First-principles data

the surface reaction Ru(acac)2(CO)2* -> Ru(acac)(CO)2* + acac* on the (10-15) surface of Ru precovered with 4.1 CH3 per nm² (1.69 nm² cell, acac: acetylacetonate) was studied in rev-vdW-DF2 (remark: this method missed its lab check on clean surfaces' barriers; any barrier to entering the layer is left out; DFT didn't follow the whole path), where its transition-state energy relative to the gas-phase reactant equals -1.96 eV.

the reaction Mo(CO)6* → Mo(CO)5* + CO* on Mo(110) precovered with 9.1 CO per nm² (1.75 nm² cell) was studied in rev-vdW-DF2 (remark: this method missed its lab check on clean surfaces' barriers; any barrier to entering the layer is left out), where its transition-state energy relative to the gas-phase reactant equals -1.87 eV.

Within optB88-vdW//rev-vdW-DF2, Ni(CO)4* dissociation to Ni(CO)3* and CO* on Ni–Si-terminated NiSi(111) with an adlayer of 7.8 Ni atoms nm⁻² (1.16 nm² cell) (remark: the same calculation in rev-vdW-DF2 missed its lab check on clean surfaces' barriers; the saddle is mainly another motion than the bond's breaking) is found to have a transition-state energy relative to the gas-phase reactant of -2.54 eV.

the reaction Ir(EtCp)(chd)* → Ir(cyclo[CH2CHCHCHCHCH])(EtCp)* + H* on Ir(111) precovered with 5.6 NH per nm² (1.61 nm² cell, chd: 1,3-cyclohexadiene) was studied in r²SCAN+rVV10//rev-vdW-DF2 (remark: the same calculation in rev-vdW-DF2 missed its lab check on clean surfaces' barriers; counts from the reactant's rearranged layer; the search may have missed a lower arrangement of the layer; any barrier to entering the layer is left out), where its transition-state energy relative to the gas-phase reactant equals 0.04 eV.

Within r²SCAN+rVV10//rev-vdW-DF2, dissociation of adsorbed H2O2 into 2 OH* on Rh(111) precovered with 1.9 EtCp nm⁻² (1.57 nm² cell) (remark: the same calculation in rev-vdW-DF2 missed its lab check on clean surfaces' barriers; any barrier to entering the layer is left out; the slab's lower magnetic state isn't used; the top lies below the separated reactants or products) is found to have a transition-state energy relative to the gas-phase reactant of -0.78 eV.

the reaction Nb(CH3)3Cl2* → Nb(CH3)2Cl2* + CH3* on Si-terminated NbSi2(10-12) precovered with 7.8 Cl per nm² (1.53 nm² cell) was studied in optB88-vdW//rev-vdW-DF2 (remark: the same calculation in rev-vdW-DF2 missed its lab check on clean surfaces' barriers; the layer has a lower arrangement that the search missed; the surface itself rearranges; any barrier to entering the layer is left out; DFT didn't follow the whole path), where its transition-state energy relative to the gas-phase reactant equals 0.07 eV.

Within optB88-vdW//rev-vdW-DF2, the reaction SiCl4* → SiCl3* + Cl* on Si-terminated tetragonal WSi2(112) precovered with 9.6 CO per nm² (1.24 nm² cell) (remark: the same calculation in rev-vdW-DF2 missed its lab check on clean surfaces' barriers; the layer has a lower arrangement that the search missed; the barrier may be too high, as the path starts above the reactants' lowest state; the surface itself rearranges; counts from the reactant's rearranged layer; the top may be too high, as its layer is in a higher form than the reactant's; the search may have missed a lower arrangement of the layer; may include a further rebuilding of the surface; the layer is metastable; the barrier may be too low, as DFT didn't follow the whole path) is found to have a transition-state energy relative to the gas-phase reactant of 1.07 eV.

Within RPBE//rev-vdW-DF2, the reaction Co(iPr-dad)2* → Co(CH3CH(CH3)NCHCNCH(CH3)CH3)(iPr-dad)* + H* on Si-terminated CoSi2(111) precovered with 6.1 H per nm² (1.49 nm² cell, iPr-dad: 1,4-diisopropyl-1,4-diazabutadiene) (remark: any barrier to entering the layer is left out) is found to have a transition-state energy relative to the gas-phase reactant of 1.79 eV.